formula; space group; system; method; remark; result
(101) K₂SCl₄Br₂ surface; No. 87; slab thickness = 22.7 Å; PBEsol+D3(BJ); doubtful: it includes the strain energy of another functional's geometry; γ_surf 0.24 J m⁻²
SnGe7S2Se4Te2; I4mm; -; r2SCAN; doubtful: it includes the strain energy of another functional's geometry; formation enthalpy -0.13 eV atom⁻¹
CrAl2; Cmcm; neutral Al vacancy (next to 10 Al and 4 Cr), 48-atom cell, Cr-rich; BEEF-vdW; doubtful: it includes the strain energy of another functional's geometry; energy of formation 1.03 eV
PuBr₃ (plutonium tribromide); No. 63; ultrathin sheet, 2-layer; LDA+U; -; magnetic moment per atom 1.25 μ_B/atom
MgIn4Ga4; I4/mmm; neutral He interstitial, 27-atom cell; HISS; doubtful; D(E) averaged from about 0.4 eV below to about 0.4 eV above EF 0.320 states/eV per atom
Ni₂AgCuAl₆; No. 156; -; SCAN; -; D(E) averaged from about 0.4 eV below to about 0.4 eV above EF 0.202 states/eV per atom
(010) Ba₂Au₂Sn surface; No. 71; slab thickness = 6.4 Å; r2SCAN; -; γ_surf 0.38 J m⁻²
MgPd₃Cu₂; -; (101̄0) slab, roughly 7 Å in thickness, a {211} face of the cubic parent, outermost copper substituted with gold; PBEsol; -; D(E) averaged from about 0.2 eV below to about 0.2 eV above EF 0.333 states/eV per atom